Simulation summary

VTiCN in R3m was studied in r2SCAN meta-GGA, where its electronic density of states near the Fermi level (within about 0.2 eV) equals 0.416 states/eV per atom and its mean Fermi speed equals 4.333 10⁵ m/s. Within vdW-DF-cx, 1T-PtSe2 in P-3m1 (at 3 GPa) (remark: without LO-TO splitting) is found to have an ω_max(Γ) of 221 1/cm. Within SevenNet-l3i5 (machine-learned potential), MnCoPd3Fe3 in Pmm2 is found to have an atomic volume of 14 Å^3/atom. Ti4SiPd in P-6m2 was studied in DFT (PBE), where its E_f equals -0.5 eV atom⁻¹. Within PET-OMat-S (machine-learned potential), a two-dimensional structure of Zn2NBr (-1% biaxial strain in its plane) is found to have a min. optical phonon freq. at Γ (imag. as negative) of 68.95 1/cm. Cs3TaO8 in I-42m (-1.5% biaxial strain in the (110) plane) was studied in r2SCAN meta-GGA, where its E(ε) − E(0) equals 1.509 meV/atom and its average in-plane stress (σxx + σyy)/2 (tensile > 0) equals -0.672 GPa. FeCo2Mn in C2/m was studied in PET-OMat-S (machine-learned potential), where its VRH shear modulus G equals 80.77 GPa, its Young's modulus (Voigt–Reuss–Hill average) equals 205.7 GPa, its isotropic Poisson ratio (VRH) equals 0.274, its polycrystalline longitudinal elastic wave velocity vl equals 5.607 km s⁻¹, its speed of sound (shear waves, polycrystal) equals 3.131 km s⁻¹ and its ΘD (elastic) equals 459.5 K. Within DFT (PBE), ordered Sn0.4Ge0.3Si0.3 in Imm2 is found to have a lattice parameter a of 4.242 Å, a unit-cell parameter b of 4.269 Å, a c-axis length of 30.32 Å, a theoretical density of 4.699 g/cm³, an avg. NN distance rNN of 2.567 Å and a d_min(Si–first shell) of 2.497 Å.